First-principles data

amorphous indium gallium zinc oxide with an atomic ratio of In:Ga:Zn = 10:1:1, O atom (bonded to 4 In; 2.52 Å from the defect) at interstitial H (charge -1; as H on metal; nearest metals In at 1.8 Å, Ga at 2.3 Å, In at 2.9 Å, In at 2.9 Å and In at 3.7 Å) by LAK on r2SCAN geometries (remark: such values missed their lab check; a learned potential made the glass; usually not the lowest form at this charge; the sign means little, as η is near 1) -> C_Q (e²qQ/h) of ¹⁷O -3.31 MHz
a-In-Ga-O (cation ratio In:Ga = 1:2), 108 O atoms, melt-quench model no. 3, without defects by DFT (r2SCAN) (remark: such values missed their lab check; a learned potential made the glass) -> mean absolute C_Q(¹⁷O) (all sites) 4.30 MHz, mean absolute ¹⁷O quadrupolar coupling constant C_Q over the 78 sites coordinated by 3 metal atoms 4.99 MHz, mean absolute ¹⁷O quadrupolar coupling constant C_Q over the 30 sites coordinated by 4 metal atoms 2.51 MHz
amorphous InGaZnO$_{4}$ surface at a coverage of 6.9 OH per nm², Sn atom (in C4H12N2Sn; bonded to 2 N, and to 2 O of the surface) of the adsorbed product of the step O-H* + O-Sn(NMe2)3* → (O)2Sn(NMe2)2* + HNMe2 (earlier: Sn(NMe2)4 binds at O-H and loses NMe2 as HNMe2), at a coverage of 0.86/nm² by PBEsol ΔSCF on r2SCAN+rVV10 geometries (remark: not checked against measurements; one small patch, and a learned potential made the glass; the surface is metastable, as it has a lower form; the product may have lower forms) -> Sn 3d5/2 BE shift referenced to Sn bonded to 4 N in the free tetrakis(dimethylamino)tin molecule -0.65 eV
Ta(CH$_{3}$)$_{3}$Cl$_{2}$ adsorbed on the C$_{2}$H$_{5}$-precovered Al-terminated Al$_{3}$Ta(110) surface (5.0 C$_{2}$H$_{5}$/nm²), 1.4 nm² of surface per periodic cell by optB88-vdW//rev-vdW-DF2 (remark: the same calculation in rev-vdW-DF2 missed its lab check on clean surfaces; it binds differently on the clean surface) -> ΔE$_{ads}$ relative to the clean surface (positive = weaker adsorption) 0.06 eV
reaction Mo(CH2CHCH2)Cp(CO)2* → Mo(CH2CHCH)Cp(CO)2* + H* on Mo(110) precovered with 11.4 O per nm², 1.75 nm² of surface per periodic cell by optB88-vdW//rev-vdW-DF2 (remark: the same calculation in rev-vdW-DF2 missed its lab check on clean surfaces' barriers; the layer rearranges into a higher form than its reference, and a lower one may exist; the layer has a lower arrangement that the search missed) -> activation energy from the adsorbed reactant 0.34 eV
Ru(acac)2(CO)2 adsorbed on Ru(10-15) precovered with 10.6 B per nm², 1.69 nm² cell, acac: acetylacetonate by RPBE//rev-vdW-DF2 (remark: the same calculation in rev-vdW-DF2 missed its lab check on clean surfaces; the surface itself rearranges; the search may have missed a lower arrangement of the layer) -> E$_{ads}$ (negative if bound) -0.05 eV
O at an interstitial site near the interface between the MoS$_{2}$ monolayer and its amorphous HfO$_{2}$ overlayer, 0.4 Å into the monolayer MoS2 from interface 1, bonded to 3 Hf at charge +1, bonded to 3 Hf at charge -2 by TASK (remark: one site in one model; one charge is only metastable; includes a wider rearrangement of the stack; the defect moves or rebonds away from this site; not converged with the cell's size; its depth differs with its charge; the same calculation in HSE06 missed its lab check) -> CTL (+1/0) referenced to the VBM of single-layer MoS$_{2}$ -1.16 eV, CTL (0/-1) referenced to the VBM of single-layer MoS$_{2}$ 2.80 eV
A-La$_{2}$O$_{3}$, O–Ge defect pair (O$_{i}$–Ge$_{La}$), charge -1, C1 but nearly Cs symmetry, atom: the defect's O, with 1 Ge, 3 La and 7 O as neighbours by DFT (r2SCAN) (remark: the structure may be metastable in r2SCAN; the structure changed as it relaxed) -> highest local vibrational mode (LVM) frequency with only this atom allowed to move 720 cm⁻¹, Einstein wavenumber along the intermediate principal axis (all other atoms fixed) 372 cm⁻¹, Einstein wavenumber along the softest principal axis (all other atoms fixed) 332 cm⁻¹
Ir1 O2 (#136), Zn atom occupying an O lattice site (Zn$_{O}$) by DFT (r2SCAN) (remark: not checked against measurements) -> E$_{sol}$(Zn) vs. bulk Zn and O$_{2}$ 4.25 eV
O₂Si≡Si• centre near the SiO$_{2}$/Si(001) interface, model 2, 0.9 Å into the amorphous SiO2 from interface 1, total charge +1, reaction: Si-H → bare Si + H on a nearby anion by hybrid DFT (HSE06) (remark: one path at one site in one model; this method missed its lab check) -> reverse activation energy 0.17 eV
bare (111)-oriented Rh, band of the symmetric C-H stretch of CH2 bonded to C and Rh (mixed with the antisymmetric C-H stretch of CH3 bonded to C; symmetric C-H stretch of CH3 bonded to C; one mode per cell) at the reacting site after the step ZnEt2 → ZnEt* + Et*, cell covering 1.0 square nanometres by r2SCAN+rVV10 (remark: such values missed their lab check in r2SCAN+rVV10; the product may have lower forms) -> harmonic frequency 2980 cm⁻¹, anharmonic wavenumber estimated from a Morse potential 2843 cm⁻¹, harmonic wavenumber with deuterium substituted for hydrogen 2164 cm⁻¹
CH2CCH2 adsorbed on Si-terminated NiSi2(111) precovered with 2.6 Si per nm², 1.15 nm² cell by r2SCAN+rVV10//rev-vdW-DF2 (remark: the same calculation in rev-vdW-DF2 missed its lab check on clean surfaces; the surface itself rearranges) -> E$_{ads}$ (negative if bound) -2.44 eV, ΔE$_{ads}$ relative to the clean surface (positive = weaker adsorption) -0.12 eV
monoclinic HfO$_{2}$, Mo interstitial (Mo$_{i}$) by hybrid DFT (HSE06) (remark: a lower state may be missing; less sure for a partly filled d or f shell; the host's gap may be too narrow; this method missed its lab check) -> acceptor level (0/1-) above E$_{v}$ 5.14 eV, acceptor level (0/1-) below E$_{c}$ 0.58 eV
SiH3SiH2 adsorbed on Si-terminated TaSi2(10-12) precovered with 7.9 Br per nm², 1.53 nm² cell by rev-vdW-DF2 (remark: the surface itself rearranges; an adsorbed state may be short-lived; the layer has a lower arrangement that the search missed; may include a further rebuilding of the surface) -> shortest adsorbate-surface Si-Si bond length 2.43 Å, largest Si-H bond length inside the adsorbate 1.50 Å, intramolecular Si–Si bond length of the adsorbed species 2.35 Å
a-In-Ga-O (cation ratio In:Ga = 1:5), O atom (bonded to 1 In and 2 Ga; 2.61 Å from the defect) at an O vacancy (charge +2; the missing O was bonded to 3 Ga; nearest metals Ga at 2.2 Å, Ga at 2.3 Å, Ga at 2.3 Å, Ga at 3.4 Å and In at 3.4 Å) by HSE06 on r2SCAN geometries (remark: such values missed their lab check; a learned potential made the glass) -> C_Q (e²qQ/h) of ¹⁷O 4.79 MHz
bare (111)-oriented Ir, gain peak (mostly the C-C stretch of CH bonded to two C and Pt) in the infrared difference spectrum (after less before, reacting groups only, field normal to the surface, 20 cm-1 line width) of the step Pt(MeCp)Me3 → C9H15Pt* + H* (Pt(MeCp)Me3 dissociates at a C-H bond of the ring's methyl), cell covering 1.0 square nanometres by r2SCAN+rVV10 (remark: such values missed their lab check in r2SCAN+rVV10; the product may have lower forms) -> harmonic frequency 1392 cm⁻¹
a-Ga-Zn-O (cation ratio Ga:Zn = 1:1), H atom (of a hydroxyl; nearest O at 0.970 and 2.04 Å; its O has Zn at 1.96 Å (which has 5 O), Zn at 2.08 Å (4 O)) at interstitial H (charge -1; as a hydroxyl; nearest metals Ga at 2.5 Å, Zn at 2.6 Å, Zn at 2.8 Å, Zn at 2.8 Å and Ga at 3.1 Å) by DFT (r2SCAN) (remark: such values missed their lab check, which had only other elements; a learned potential made the glass; metals trap two of the electrons; includes a lasting rearrangement of the glass) -> ²H quadrupolar coupling constant (C_Q) 0.278 MHz, asymmetry η$_{Q}$ of the quadrupole coupling tensor 0.08
anatase TiO2 (I41/amd), Co on Ti's site, charge -1, spin 2, about Cs symmetry, nucleus: O with 2 Ti at 1.87 to 1.94 Å and 1 Co at 2.02 Å, 2.02 Å from the atom with the most spin by r2SCAN on HSE06 geometries -> ¹⁷O quadrupole coupling constant -1.87 MHz, Voronoi spin population of the atom 0.092 electrons
perovskite BaZrO3 with 2 Al for Zr and 1 O vacancy in 8 formula units, lowest arrangement found, stress-free, space group Amm2, pseudocubic axes a ≤ b ≤ c, single domain at 0 K and fixed strain by DFT (PBEsol) (remark: the same calculation in r2SCAN+rVV10 missed its lab check) -> lowest principal value of the static dielectric constant κ 36.6, intermediate principal value of the static permittivity tensor 38.1, largest eigenvalue of the static dielectric tensor 53.5
Al1 N1, Ti–Ge defect pair (Ti$_{Al}$–Ge$_{Al}$), charge +1, spin 1/2, about Cs symmetry, nucleus: Al with 4 N at 1.87 to 1.90 Å, 3.16 Å from the atom with the most spin, mean of 2 alike by PBEsol on HSE06 geometries (remark: the isotropic part lacks core polarization) -> ²⁷Al Fermi contact coupling A$_{iso}$ 10.5 MHz, b(²⁷Al) = (A$_{∥}$ − A$_{iso}$)/2 0.94 MHz
H$_{2}$* → 2 H* on Al/Ir-terminated IrAl(110) at 4.9 I nm⁻² precoverage, 1.02 nm² of surface per periodic cell by optB88-vdW//rev-vdW-DF2 (remark: not checked against measurements; it may split as it lands) -> ΔE$_{rxn}$ (species adsorbed separately) -0.55 eV
O1 Zn1, S–Na defect pair (S$_{O}$–Na$_{Zn}$), lowest formation energy configuration for each q by hybrid DFT (HSE06) (remark: the pair may not be bound; its two charges lie on unlike sites or axes; not checked against measurements) -> transition level (1+/1-) above E$_{v}$ 0.94 eV, pressure coefficient of ε(+1/-1) − E$_{V}$ -10 meV/GPa, pressure dependence of the (+1/-1) level depth below E$_{C}$, d(E$_{C}$ − E$_{T}$)/dP 26 meV/GPa
Cu (Fm-3m), ordered alloy with Se on 1 of 16 Cu sites, neutral Cu15Se cell of symmetry Im-3m, in tension along [110], other stresses relaxed by DFT (r2SCAN) -> stored elastic energy at 8.8% elongation 19.2 meV atom⁻¹, stored elastic energy at 9.4% elongation 21.1 meV atom⁻¹, stored elastic energy at 10% elongation 22.9 meV atom⁻¹
amorphous In-Ga-Zn oxide (In:Ga:Zn = 2:1:2), O atom (bonded to 1 In, 1 Ga and 2 Zn at 1.82 to 2.11 Å), defect-free, quenched sample 5 by DFT (r2SCAN) (remark: such values missed their lab check; a learned potential made the glass) -> C_Q (e²qQ/h) of ¹⁷O -2.88 MHz, asymmetry η$_{Q}$ of the quadrupole coupling tensor 0.32
phosphosilicate glass (PSG) with P:Si = 1:8 (Si$_{32}$P$_{4}$O$_{74}$ model), reaction P=O + H2 → P(H)-OH of one molecule with one P=O bond, at one 1.45 Å bond picked for a low product, with the attacked P bonded to 4 O, and the double bond's O to 1 P, at the transition state by r2SCAN+rVV10 (remark: the glass is a bond-switching model; other bonds change too; the highest of 2 saddles; a higher saddle may lie on the way) -> attacked-P to double-bond-O distance 1.55 Å, P(attacked)–H(attacking, from the molecule) distance 1.74 Å, distance between the attacking H of the molecule and the transferred H 2.61 Å, r(O···H), double-bond O to transferred H 1.01 Å
amorphous In-Zn oxide (In:Zn = 1:5), Zn atom (bonded to 3 O; to 4 O without the defect; 2.33 Å from the defect) at an O vacancy (charge 0; the missing O was bonded to 1 In and 3 Zn; nearest metals Zn at 1.6 Å, Zn at 2.1 Å, Zn at 2.3 Å, In at 2.6 Å and Zn at 3.3 Å) by HSE06 on r2SCAN geometries (remark: such values missed their lab check; a learned potential made the glass) -> C_Q(⁶⁷Zn) 53.3 MHz
HfSiO4 (I41/amd), F on O's site next to Ti on Hf's site, charge -1, spin 1, about Cs symmetry, nucleus: O with 1 Si at 1.61 Å, 1 Hf at 2.13 Å and 1 Ti at 2.26 Å, 2.26 Å from the atom with the most spin by hybrid DFT (HSE06) -> p-orbital spin population in the atom's PAW sphere -0.003 electrons
W vacancy near the interface of hexagonal BN on monolayer WSe$_{2}$, in monolayer WSe$_{2}$, 3.2 Å from interface 2, coordinated by 6 Se by HSE06+D3(BJ) (remark: one site in one model; one charge is only metastable; includes a wider rearrangement of the stack; not converged with the cell's size; this method missed its lab check) -> CTL (+1/0) referenced to the VBM of single-layer WSe$_{2}$ -0.01 eV, (+1/0) thermodynamic charge transition level referenced to the conduction-band minimum of monolayer WSe$_{2}$, positive downward 1.76 eV, transition level above valence band of h-BN (+1/0) 1.52 eV, transition level below conduction band of h-BN (+1/0) 4.01 eV
4H-SiC, Mg–Ga defect pair (Mg$_{Si}$–Ga$_{Si}$), 4H polytype, charge -1, spin 1, on the hexagonal site of Si and the quasi-cubic site of Si, about C1 symmetry, nucleus: Si with 4 C at 1.85 to 1.89 Å, 5.02 Å from the atom with the most spin by hybrid DFT (HSE06) (remark: the ground state is unsure) -> Voronoi spin population of the atom 0.001 electrons, local s-channel spin population (PAW-sphere projection) -0.003 electrons, p-orbital spin population in the atom's PAW sphere -0.007 electrons, d-orbital spin population in the atom's PAW sphere 0.009 electrons
gas-phase dissociative ionization e⁻ + Ir(dmae) → Ir⁺ + dmae + 2 e⁻, dmae: 2-dimethylaminoethoxo by CCSD(T)//ωB97X-D3(BJ) (remark: not checked against measurements; a large triples correction; a ground state's spin is unsure) -> thermochemical threshold at 0 K 12.33 eV
α-Al2O3 (R-3c), F on O's site next to Y on Al's site, in its lowest form at each charge by hybrid DFT (HSE06) (remark: not checked against measurements) -> Ω$_{rel}$ for q = +1 with E$_{F}$ at the valence-band maximum 14.2 Å³, relaxation volume of the defect with charge +1, electron chemical potential at the CBM 22.4 Å³, strain derivative of the defect formation energy, dE_f/dε, for biaxial tension in the (001) plane, q = +1, E$_{F}$ at the VBM -374 meV/%, lowest slope of formation energy vs. tensile strain among defect orientations, uniaxial stress along [100], charge +1, Fermi level at the valence band maximum -147 meV/%, max. dE_f/dε over orientations (uniaxial stress ∥ [100], tensile ε > 0, q = +1, E$_{F}$ = E$_{VBM}$) -114 meV/%
N on O's site near the interface of amorphous HfO2 on amorphous InGa3Zn2O8, 6.4 Å into the amorphous InGa3Zn2O8 from interface 1, at a site bonded to 2 Ga + 1 In, Fermi level at the VBM of amorphous InGa3Zn2O8, against N2 molecules and O2 molecules by DFT (r2SCAN) (remark: one site in one model; not checked against measurements) -> formation energy of the defect with charge q = +1 3.79 eV, formation energy of the defect with charge q = 0 4.34 eV, formation energy of the defect with charge q = -1 5.32 eV